Calculated properties

Compound	Space group	System	Method	Remark	Result
wurtzite GaN	P63mc	Be on Ga's site next to Mg on Ga's site, net spin 1 μB at charge +1 and 0 μB at charge 0	HSE	one charge is never the lowest (negative U); the spin is unsure; such values missed their lab check	energy of the effective phonon mode at charge +1, 1D configuration coordinate for the +1/0 transition 50 meV; ΔE_rel at q = 0, initial geometry q = +1 1.14 eV; Huang-Rhys parameter for charge state 0, from the relaxed geometry of charge state +1 24; energy of the effective phonon mode at charge 0, 1D configuration coordinate for the +1/0 transition 44 meV; emission bandwidth at 0 K for electron capture by a center of charge +1 0.57 eV
V2N	P-31m	Be on N's site, the lowest of the inequivalent sites, rich limits set by the pure elements or spontaneous vacancies, ignoring other compounds	PBEsol on r2SCAN geometries	not checked against measurements	defect formation energy of dissolved Be, V-rich chemical potentials, bulk Be reference 1.63 eV; defect formation energy of dissolved Be, N-rich chemical potentials, bulk Be reference 5.00 eV
HfO2/SiO2 on Si(110)	-	O atom (bonded to 4 Hf at 2.15 to 2.27 Å; 2.5 Å from the defect's centre; 1.3 Å into the amorphous HfO2 from the SiO2/HfO2 interface nearest the channel's upper face) at an O vacancy (charge 0; 1.0 Å into the amorphous SiO2 from the SiO2/HfO2 interface nearest the channel's upper face) in a stack	HSE06 ΔSCF	atoms' shifts narrowly missed their lab check; one small model of the interface	defect-induced shift in the O 1s binding energy of the same atom 0.06 eV
non-crystalline Ga-Zn oxide of metal composition Ga:Zn = 5:1	-	11 O atoms (those within 4 Å of the defect) at interstitial H (charge -1; as H on metal; nearest metals Ga at 1.6 Å, Zn at 2.0 Å, Ga at 3.1 Å, Zn at 3.1 Å and Zn at 3.2 Å)	r²SCAN	not checked against measurements; a learned potential made the glass; usually not the lowest form at this charge; includes a lasting rearrangement of the glass; without the cell's charged background, about 0.2 eV higher per unit of positive charge	average initial-state O 1s core-level binding energy shift relative to the same atoms in the defect-free structure -0.17 eV
H₂O* → OH* + H* on Mo(321) precovered with 1.2 C₆H₆/nm²	-	1.67 nm² cell	harmonic transition-state theory on rev-vdW-DF2	this method missed its lab check on clean surfaces' barriers	log10 of the forward rate constant in s⁻¹ at 200 °C 9.8; log10 of the forward rate constant in s⁻¹ at 300 °C 10.4; log10 of the forward rate constant in s⁻¹ at 400 °C 10.7; log10 of the backward rate constant in site⁻¹ s⁻¹ at 300 °C and unit coverages -4.4
vacuum-separated ZrO₂ (011) slab containing 12 cation planes and constructed from the nonpolar orthorhombic structure (space group Pbcn)	-	indexed on a 5.0 × 5.6 × 5.2 Å cell, bare	r2SCAN+rVV10	the same calculation in HSE06 missed its lab check; the Pbcn crystal isn't quite a minimum; it may have no barrier to the lower form; only metastable; the k-mesh can miss a band edge	E_vac − E_VBM(bulk) averaged over both surfaces 6.89 eV
reaction Ru(Me-amd)2(CO)2* → Ru(CH3NC(CH3)NCH2)(Me-amd)(CO)2* + H* on Ru(10-15) precovered with 5.9 CO per nm²	-	1.69 nm² cell, Me-amd: N,N'-dimethylacetamidinate	optB88-vdW//rev-vdW-DF2	the same calculation in rev-vdW-DF2 missed its lab check on clean surfaces' barriers	E_TS − E_IS, with the adsorbed reactant as initial state 0.86 eV
RuAl	Pm-3m	randomly placed P atoms on Al sites, 2.8 per 100 lattice sites, or 6% of the Al sites	r2SCAN on PBEsol geometries	-	Fermi-level DOS per atom 0.70 states/(eV atom)
zinc blende BAs	-	Be–As complex (Be_B–As_B), in its lowest form at each charge	HSE	not checked against measurements	formation energy relative to the unstrained crystal at -1.5% hydrostatic volume strain, charge +1, Fermi energy at the valence band edge 301 meV; formation energy relative to the unstrained crystal at +1.5% hydrostatic volume strain, charge +1, Fermi energy at the valence band edge -294 meV; ΔE_f at -2% biaxial strain in the (001) plane, lowest-energy defect orientation, q = +1, E_F = E_VBM 696 meV; ΔE_f at +2% biaxial strain in the (001) plane, lowest-energy defect orientation, q = +1, E_F = E_VBM -416 meV; E_form(ε = -1%) − E_form(ε = 0), uniaxial σ ∥ [110], q = +1, E_F = E_V, lowest-energy orientation 205 meV; E_form(ε = +1%) − E_form(ε = 0), uniaxial σ ∥ [110], q = +1, E_F = E_V, lowest-energy orientation -105 meV
cubic BN	-	He interstitial, in the lowest form on its migration path	r²SCAN	not checked against measurements	V_rel (q = 0) 4.1 Å3
amorphous InGaZnO4 with 6.9 OH per nm²	-	band of the O-H stretch of OH bonded to Ga and In (one mode per cell) at the reacting site before the step O-H* + SiH3(NiPr2) → O-SiH3* + HNiPr2, 1.2 nm² cell	GGA-PBEsol	not checked against measurements; one small patch, and a learned potential made the glass	IR band intensity per simulation cell (electric field along the surface normal) 12 km/mol
clean (001) surface of silicon with 2×1 periodicity	-	neutral Te atom on Si's site, 2.36 nm² cell	rev-vdW-DF2//r2SCAN+rVV10	r2SCAN+rVV10 missed its lab check; a structure isn't fully relaxed; its electronic state is in doubt; may include the trapping of the dopant's carrier	E_seg, 9th → 3rd layer, between dimer rows (negative if favorable) -0.62 eV; E(layer 4, between dimer rows) − E(layer 9) -0.57 eV; ΔE(9→6), negative when favorable -0.26 eV